Calculated properties

1. zircon-type hafnium(IV) silicate, lanthanum substitutional on hafnium (La_Hf), charge 0, spin 1/2, about C1 symmetry, nucleus: O with 1 Si at 1.64 Å and 2 Hf at 2.12 to 2.27 Å, 2.7 Å from the atom with the most spin: r2SCAN on HSE06 geometries (remark: the defect's images may have set the spin's place; in a test radical the isotropic part was over 25% off the all-electron value) ¹⁷O A_iso -5.68 MHz, anisotropic ¹⁷O hyperfine coupling constant b (A∥ = a + 2b) -2.43 MHz
2. CaF2 (space group Fm-3m), Ga migration by the vacancy mechanism, path: the lowest for long-range travel, on Ca's site, paired with a vacancy of Ca, charge -1: PBEsol (remark: not checked against measurements) diffusion barrier 1.63 eV
3. H-covered AlN(000-1), reaction AlCH3(g) → AlCH3* (adsorption of a growth species), θ(H) = 3/4 of atop sites, 1.00 nm² surface cell: r2SCAN+rVV10 (remark: its k-points omit Γ, so the gap may be too wide) vacuum-aligned HOMO energy of the slab before adsorption -4.27 eV, vacuum-aligned LUMO of the slab without the adsorbate -0.69 eV
4. bond scission of adsorbed CF3C(O)O that gives CF2C(O)O* and F* on iridium (100): RPBE//rev-vdW-DF2 activation energy from the adsorbed reactant 1.63 eV
5. beta-gallium sesquioxide (space group C2/m, no. 12), lithium–titanium complex (Li_Ga–Ti_Ga), charge +2, spin 3/2, on the Ga site with 4 O at a mean 1.84 Å and the Ga site with 6 O at a mean 2.00 Å, about Cs symmetry, nucleus: Ti with 6 O at 1.88 to 2.13 Å, part of the defect, 3.65 Å from the atom with the most spin: PBEsol on HSE06 geometries (remark: the ground state is unsure) local spin population from Voronoi analysis -0.002 electrons
6. titanium disilicide (TiSi2) (space group Cmcm, no. 63), dissolved Pt, element-rich limits at μ_i = μ_i(pure element) or where a vacancy formation energy reaches zero, other compounds neglected: optB86b-vdW on r2SCAN geometries (remark: not checked against measurements) equilibrium interstitial diffusion activation energy Q in the Ti-rich limit, measured from its lowest-energy site 5.61 eV, equilibrium interstitial diffusion activation energy Q in the Si-rich limit, measured from its lowest-energy site 4.76 eV
7. N2H4* → NH2NH* + H* on Ru(10-15) at a DMPD precoverage of 1.2 nm⁻², 1.69 nm² cell, dmpd: 2,4-dimethylpentadienyl: optB88-vdW//rev-vdW-DF2 (remark: the same calculation in rev-vdW-DF2 missed its lab check on clean surfaces' barriers; the clean surface's cell may differ in width) transition-state destabilization relative to the clean surface, both energies referenced to the gas (positive = less stable) 0.18 eV
8. a-InGaO (In:Ga = 2:1), Ga atom (bonded to 5 O; 3.96 Å from the defect) at an O vacancy holding one H (charge +1; as H on metal; the missing O was bonded to 3 In and 1 Ga; nearest metals In at 2.2 Å, In at 2.2 Å, In at 2.2 Å, Ga at 2.3 Å and Ga at 4.0 Å): LAK on r2SCAN geometries (remark: such values missed their lab check; a learned potential made the glass) ⁷¹Ga quadrupolar coupling constant C_Q -14.1 MHz
9. wurtzite beryllium monoxide (space group P63mc, no. 186), lanthanum substitutional on beryllium (La_Be), q = +1: r²SCAN smallest eigenvalue of the on-site force-constant matrix of La 25.6 eV/Å², middle eigenvalue of the on-site force-constant matrix of La 25.6 eV/Å², on-site force constant of La along the stiffest direction 31.1 eV/Å²
10. α-Al2O3 (space group R-3c), Hf on Al's site, charge -1, no free-carrier scattering, 1e20 defects/cm³, averaged over directions: HSE06 (partly with r2SCAN force constants) + T-matrix and Boltzmann transport (remark: the same calculation in r2SCAN missed its lab check on dopants that give free carriers; may not be converged in the phonon mesh) κ_L (300 K, defect mass perturbation only) 26.7 W m-1 K-1
11. AlH(CH3)2F(ads) → AlH(CH3)2(ads) + F(ads) on RuAl(110) with mixed Al/Ru termination: optB88-vdW//rev-vdW-DF2 (remark: this method puts whole depositions too far uphill) ΔE_rxn (species adsorbed separately) 0.01 eV
12. shorted Hf0.5Zr0.5O2-based FeCAP (Pca21 phase, (111) orientation) with Pt(111) electrodes, 6 cation planes thick, ordered alloy, fcc Pt strained to fit the film, abrupt single-domain model, polarization counted from cubic fluorite, with 1/2 O added and 1/2 H added for each outermost cation at its top interface, polarized away from the top interface: LDA on r2SCAN+rVV10 geometries (remark: not checked against measurements; an electrode reconstructed; an electrode reconstructed in the reference capacitor; includes any change in the interface's reconstruction) hydroxylation energy of the stoichiometric interface relative to O2 and H2 at 0 K, uncorrected -2.45 eV per OH added
13. clean GaN(10-10), ordered monolayer of the carboxylic acid C11H5F17O2 (R-COOH → RCOO* + H*, R = 1H,1H,2H,2H-perfluorodecyl, H* on a surface anion), molecules packed at 2.03 per nm², 1 to a cell: rev-vdW-DF2 (remark: this kind of calculation missed its lab check; such tilts were far too large) chain tilt angle from the surface normal 62 °
14. dissociation of adsorbed Co(CO)3(NO) into adsorbed Co(CO)3 and NO on the Al/Co-terminated CoAl(110) surface bearing 3.3 C2H5 per nm², slab cell with a surface area of 0.91 nm²: optB88-vdW//rev-vdW-DF2 (remark: the same calculation in rev-vdW-DF2 missed its lab check on clean surfaces' barriers; the barrier may be too high, as the path starts above the reactants' lowest state; the program warned about an electronic state; the clean surface's value is doubtful) transition-state destabilization relative to the clean surface, both energies referenced to the gas (positive = less stable) 0.39 eV
15. reaction WOCl4(g) + 2 Zn(C2H5)2(g) → W(s) + 2 ZnCl2(g) + 3/2 C2H4(g) + 2 C2H6(g) + CO(g) + H2(g): CCSD(T) with measured sublimation enthalpies reaction enthalpy at 298 K -1.33 eV
16. protonolysis reaction WBr3F2(g) + HF(g) → WBr2F3(g) + HBr(g): PBE0-D3(BJ)//ωB97X-D3(BJ) (remark: the same calculation in ωB97M-V missed its lab check on activation energies; the saddle lies below the separated products; strong spin-orbit coupling is left out) enthalpy of the doublet transition state relative to the separated reactants at 298 K -16.2 kJ/mol
17. Pca2₁ Hf0.75Zr0.25O2 with 3.12% Ge on the cation sites, mechanically free, single Hf23Zr8GeO64 SQS, monodomain, long axis as 1, polarization as 3, sign of P taken from the fluorite reference: r2SCAN+rVV10 (remark: not checked against measurements) stiffness tensor element c11 364 GPa, stiffness tensor element c22 402 GPa, stiffness tensor element c33 398 GPa, stiffness tensor element c23 133 GPa, stiffness tensor element c13 107 GPa, stiffness tensor element c12 139 GPa
18. rock salt Zn0.67Mg0.33O with uncompensated vacancies on 4.17% of the O sites, zero stress, one Zn32Mg16O46 special quasirandom structure (SQS): r²SCAN (remark: not checked against measurements) a-axis lattice constant 4.240 Å
19. amorphous InGaZnO4 with 6.9 OH per nm², band of the In-O stretch of OH bonded to Hf and In (one mode per cell) at the reacting site after the step O-HfCl3* + H2O → O-HfCl2(OH)* + HCl (earlier: HfCl4 binds at O-H and loses Cl as HCl), 1.2 nm² cell: PBEsol (remark: such values missed their lab check in r2SCAN+rVV10; one small patch, and a learned potential made the glass; other bonds also changed, which the equation doesn't show; the product may have lower forms) ν̃_harm 490 cm⁻¹
20. the aqueous equilibrium [Ru(C2H8N2)2(H2O)2]³⁺ ⇌ [Ru(C2H8N2)2(OH)(H2O)]²⁺ + H⁺, ligand, in any protonation state: ethylenediamine: PBE0-D3(BJ)/SMD//B3LYP-D4 with no outer waters and a literature proton hydration energy (remark: the same calculation in ωB97M-V/SMD missed its lab check; the method's mean absolute error on like measurements is 4.1 log units) pKa (25 °C) 0.0
21. amorphous In-Ga oxide (In:Ga = 1:1), O atom (neighbours Ga at 1.87 Å (which has 5 O), Ga at 1.91 Å (5 O), In at 2.25 Å (6 O)), defect-free, quenched sample 6, 1 eV broadening, energy scale calibrated to ZnO's measured peak: LAK with a full core hole on r2SCAN geometries (remark: not checked against measurements; a learned potential made the glass) cross section at the 1st of 3 maxima in the O K-edge NEXAFS spectrum 0.86 Mb, maximum cross-section σ_max of O K-edge absorption peak 2 of 3 0.92 Mb, O K-edge absorption cross section at the 3rd of 3 peaks 0.90 Mb
22. zero-bias MIM junction of FE HfO2(111) (Pca2_1) with Ru(0001) on both sides, 6 cation planes thick, hcp Ru strained to fit the film, abrupt single-domain model, polarization counted from cubic fluorite, with 1/2 O removed for each outermost cation at its top interface, polarized toward the top interface: PBEsol on r2SCAN+rVV10 geometries (remark: not checked against measurements) out-of-plane internal field E_int in the film (positive if parallel to the polarization) -1.0 MV/cm
23. In-Ga-Zn oxide (amorphous, 3:1:2 metal atomic ratio), In atom (bonded to 5 O and 1 H; to 5 O without the defect; 1.96 Å from the defect) at an O vacancy holding one H (charge -1; as H on metal; the missing O was bonded to 1 In and 2 Zn; nearest metals Zn at 1.8 Å, In at 1.9 Å, Zn at 1.9 Å, In at 3.1 Å and Ga at 3.5 Å): r²SCAN (remark: such values missed their lab check, which had only other elements; a learned potential made the glass; it may ionize in a larger cell; metals trap two of the electrons, and in HSE06 such forms are almost never as stable as charge +1) QCC C_Q for In-115 128 MHz, asymmetry parameter η of the electric field gradient tensor 0.89
24. added hydrogen atom in amorphous W64B20N16, mean of the model structures: r2SCAN on a learned potential's geometries (remark: a learned potential made the glass) average site-to-site jump length along the minimum-barrier percolating pathway 1.4 Å
25. Al3Sc (space group Pm-3m), L12 structure, in tension along [211], other stresses relaxed: RPBE (remark: the same calculation in r2SCAN missed its lab check; in r2SCAN an instability sets in before the peak) theoretical tensile strength, taken at the first true-stress peak 13.0 GPa
26. otherwise H-terminated Ge(001)-(2×1), reaction AsH2C(CH3)3(g) → AsHC(CH3)3* + H* (dissociative adsorption; AsHC(CH3)3 goes to the Ge atom and H to the Sn atom) at the two atoms of one dimer (bare Ge and bare Sn), in-plane supercell area 2.56 nm²: r2SCAN+rVV10 (remark: this method missed its lab check on barriers) surface reaction barrier from the adsorbed reactant, E_act 0.80 eV, E_TS relative to separated reactants -0.51 eV, activation energy of the reverse reaction 1.14 eV
27. a-InGaO (In:Ga = 1:5), Ga atom (bonded to 4 O; to 5 O without the defect; 2.52 Å from the defect) at an O vacancy holding one H (charge +1; as H on metal; the missing O was bonded to 4 Ga; nearest metals Ga at 1.9 Å, Ga at 2.2 Å, Ga at 2.3 Å, Ga at 2.5 Å and Ga at 3.3 Å): HSE06 on r2SCAN geometries (remark: such values missed their lab check; a learned potential made the glass) ⁷¹Ga quadrupolar coupling constant C_Q -19.8 MHz
28. product complex of the gas-phase ligand exchange Sn(N(CH3)2)4 + BH3 → SnH(N(CH3)2)3 + BH2N(CH3)2, 2S+1 = 1: ωB97X-D3(BJ) relative entropy at 298 K and 1 bar (vs. separated reactants) -181.1 J/(mol K), length of the extra nitrogen-boron bond connecting the two reaction partners 1.61 Å, Mayer bond order (MBO) of the additional N–B bond linking the reactants 0.75, q_Hirshfeld (first reactant fragment) 0.27 e
29. c-diindium trioxide, gallium–vacancy complex (Ga_In–V_In), 6-fold O-coordinated In site (mean distance 2.19 Å) and 6-fold O-coordinated In site (mean distance 2.19 Å), total magnetic moment 3 μB for q = +2 and 2 μB for q = +1: HSE06 (remark: the same atoms are lower as another defect; such energies were too low in their lab check) vertical luminescence energy for conduction-band electron capture, initial defect charge +2 0.96 eV
30. HfO2 (space group Pca21), Si on Hf's site next to Ta on Hf's site, charge -2, spin 1/2, about C1 symmetry, nucleus: Si with 3 O at 1.75 to 1.83 Å, part of the defect, 3.6 Å from the atom with the most spin: r2SCAN on HSE06 geometries (remark: the electron may be partly the host's own) local spin population from Voronoi analysis 0.000 electrons
31. initially bare tetragonal SrTiO3(001), SrO-ended, after replacing 5.0 O per nm² by 2 Cl each, removal of one surface atom as SrCl2(g), 1.21 nm² cell: RPBE//r2SCAN+rVV10 (remark: not checked against measurements; a rebuilt layer, which a real surface needn't reach; an upper bound) removal energy of the most easily removed site found, with surface species providing any ligands 1.95 eV
32. a-SiO2 surface, OH coverage 4.1 nm⁻², reaction O-H* + O-Ta(NMe2)4* → (O)2Ta(NMe2)3* + HNMe2 (later ligand exchange; following O-H* + Ta(NMe2)5 → O-Ta(NMe2)4* + HNMe2; the grafted Ta is bonded to one O of the surface), in-plane supercell area 1.45 nm²: ωB97M-V//r2SCAN+rVV10 (remark: r2SCAN+rVV10 missed its lab check on barriers; one patch of a glass that a learned potential made; the saddle may be that of another motion) activation barrier, largest rise from a minimum to a saddle 0.34 eV, E_rev‡, largest minimum-to-saddle rise 1.20 eV, maximum uphill energy along the full pathway through desorption, from any state to any later one 0.96 eV